## Hf5RuZn4 (P4/mmm)
DFT-r2SCAN results
bulk modulus: 139 GPa

## Ag3MnBr2F6 (C2/m)
r2SCAN+U results
E_f: -1.57 eV atom⁻¹

## YPaV2O8 (I-4m2)
DFT-r2SCAN results
convex hull distance ΔE_hull: 75 meV per atom
atomisation energy per atom: 6.81 eV atom⁻¹
ρ: 5.64 g/cm³
formation energy per atom including spin-orbit coupling: -3.266 eV atom⁻¹

## NaNi2(SeO4)2(OH)·H2O (Cm)
r2SCAN+U results
mean Bader charge on sodium atoms: 0.91 e
mean Bader charge on nickel atoms: 1.40 e
mean Bader charge on hydrogen atoms: 0.65 e
mean Bader charge on selenium atoms: 2.97 e
mean Bader charge on oxygen atoms: -1.16 e